Calculated properties

Compound, Space group, Theory, Remark, Result
LaAu₃Ga₇, #167, r2SCAN, -, absorption of a small sphere in water (400 to 700 nm) 10 μm²/μm³; absorption of a small sphere in water (700 to 1350 nm) 2.7 μm²/μm³
La2CoZnBi, P4/mmm, r2SCAN+rVV10, "metallic, and in good metals electrons carry most of the heat", bulk over shear modulus 1.90; longitudinal sound speed 3.76 km/s; transverse sound speed 2.09 km/s; mean sound speed 2.32 km/s; Debye temperature 235 K; minimum lattice thermal conductivity 0.51 W/(m K)
Ba₃Pt₂Ga₄, #12, r2SCAN, -, unscreened plasma energy of free electrons 2.98 eV; least unscreened plasma energy over polarisations 1.86 eV; lowest plasmon 10.46 eV; plasmonic quality −ε1/ε2 at 633 nm 0.27; sunlight absorbed by an opaque piece 45 %; daylight through a 10 nm film 35 %
YMg5Ir, Cmcm, r2SCAN, -, calculated band gap with spin-orbit coupling 0.00 eV
YBiO3, Pnma, r2SCAN, -, electron mass (along a) 0.49 m_e; electron mass (along b) 1.4 m_e; electron mass (along c) 1.4 m_e
Sr₂MnF₆, #136, r2SCAN+U, -, magnetic moment 0.56 μB per atom
Tl2OsBr6, I4/mmm, r2SCAN+rVV10, -, electron density of states mass 5.0 m_e; effective density of conduction states at 300 K 2.8e+20 per cm³; distance to the next conduction band of its spin 0.00 eV; hole mass 2.9 m_e; hole density of states mass 3.7 m_e; effective density of valence states at 300 K 1.8e+20 per cm³
C17H13ClCuN2O6, P-1, r2SCAN+rVV10, -, mean Bader charge (N) -1.32 e; mean Bader charge (H) 0.10 e; mean Bader charge (Cu) 1.20 e; mean Bader charge (C) 0.20 e; mean Bader charge (O) -1.10 e; mean Bader charge (Cl) 3.30 e
Ti₂FeRh₅B₂, #127, r2SCAN, -, field gradient Vzz (B) -0.38 ×10²¹ V/m²; field gradient's asymmetry (B) 0.63; quadrupole coupling size (B) 0.371 MHz; highest NQR line (B) 0.198 MHz
CuPN2, I-42d, r2SCAN, -, r2SCAN gap without the coupling 2.13 eV
SrAg6Al6, Immm, r2SCAN, -, interband ε2 (0.5 eV) 99; interband ε2 (0.75 eV) 79; interband ε2 (1 eV) 56; interband ε2 (1.25 eV) 40; interband ε2 (1.5 eV) 32; interband ε2 (2 eV) 21
CaPdGaSn, #160, r2SCAN, -, absorption of a small sphere in water (400 to 700 nm) 24 μm²/μm³; absorption of a small sphere in water (700 to 1350 nm) 7.1 μm²/μm³
Mg₂HfRh₃, #164, r2SCAN, -, elastic constant (C11) 259 GPa; elastic constant (C12) 108 GPa; elastic constant (C13) 101 GPa; elastic constant (C33) 260 GPa; elastic constant (C44) 72.7 GPa; elastic constant (C14) 2.1 GPa
YMgSc₄Se₈, #160, r2SCAN+rVV10, -, states at the Fermi level per eV per atom of its element (Y 4d) 0.48; states at the Fermi level per eV per atom of its element (Sc 3d) 1.18; states at the Fermi level per eV per atom of its element (Se 4p) 0.037
Na₂CeTiCl₈, #10, r2SCAN+U+rVV10, -, other spins edge below the valence band top 2.53 eV; other spins edge above the conduction band bottom 0.63 eV
Sc₂MgHf₂, #164, r2SCAN, -, colour CIELAB (L*) 79; colour CIELAB (a*) 1; colour CIELAB (b*) -5; colour CIELAB (C*) 5
Cs₂HgSBr₆, #139, r2SCAN+rVV10, -, electron effective mass 0.48 electron masses
Ra3Ta2VO9, P-3m1, r2SCAN+U, -, hole mass (in the ab plane) 2.1 m_e; hole mass (along c) 44 m_e
AgReCl₄, #2, r2SCAN+rVV10 shifted to the HSE06 gap, -, calculated onset above band gap 0.16 eV; onset of direct absorption at 10 per μm 2.56 eV; direct absorption at 589 nm 0.00 per μm; efficiency of an ideal solar cell 0.5 μm thick by direct absorption 10.0 %
SrRhGa₄, #63, r2SCAN, -, unscreened plasma energy of free electrons 4.65 eV; least unscreened plasma energy over polarisations 3.90 eV; lowest plasmon 13.45 eV; plasmonic quality −ε1/ε2 at 633 nm 0.61; sunlight absorbed by an opaque piece 30 %; daylight through a 10 nm film 24 %
ordered Sr₀.₅Ca₀.₅Ge₂, #216, r2SCAN, -, r2SCAN gap without the coupling 0.12 eV
Ba₂Au₃P, #25, r2SCAN, -, permittivity at 633 nm (ε1) 5.3; permittivity at 633 nm (ε2) 7.9
Bi₃HfNbO₉, #4, r2SCAN, -, shear modulus 55.2 GPa; Young's modulus 131 GPa; Poisson ratio 0.19; density 8.73 g/cm³; hydrostatic bulk modulus 70.0 GPa; universal anisotropy index 0.25
Bi10O12(SeO4)3, C2, HSE06, -, calculated band gap 3.91 eV
TiMnGa, #194, r2SCAN, -, elastic constant (C11) 238 GPa; elastic constant (C12) 71.6 GPa; elastic constant (C13) 35.5 GPa; elastic constant (C33) 199 GPa; elastic constant (C44) 48.8 GPa
Sr2MgPd2, Fdd2, r2SCAN, -, field gradient Vzz (Sr) 5.52 ×10²¹ V/m²; field gradient's asymmetry (Sr) 0.61; quadrupole coupling size (Sr) 40.7 MHz; highest NQR line (Sr) 6.57 MHz; field gradient Vzz (Mg) -1.91 ×10²¹ V/m²; field gradient's asymmetry (Mg) 0.16
SrCmAtO₆, #163, r2SCAN, -, hole mass (in the ab plane) 8.4 m_e
CrW₂O₆, #143, r2SCAN+U shifted to the HSE06 gap, -, refractive index at 589 nm (across c) 2.73; refractive index at 589 nm (along c) 2.38
Hf3Ni3Bi4, I-43d, r2SCAN, -, "electrons per atom (filled shells, Hf 5d) 3.0; band centre from the valence band top (filled shells, Hf 5d) -2.30 eV; electrons per atom (filled shells, Ni 3d) 8.9; band centre from the valence band top (filled shells, Ni 3d) -1.99 eV; electrons per atom (filled shells, Bi 6s) 1.7; band centre from the valence band top (filled shells, Bi 6s) -11.38 eV"
Y2Ag3ZnAl4, P-4m2, r2SCAN, -, "electrons per atom (filled shells, Al 3p) 2.6; band centre from the Fermi level (filled shells, Al 3p) -2.77 eV"
Pd3GeAs, Pmc21, r2SCAN, -, states at the Fermi level 0.36 per eV per atom
LiHoGe, P-62m, r2SCAN, -, elastic constant (C11) 118 GPa; elastic constant (C12) 28.1 GPa; elastic constant (C13) 39.4 GPa; elastic constant (C33) 148 GPa; elastic constant (C44) 67.7 GPa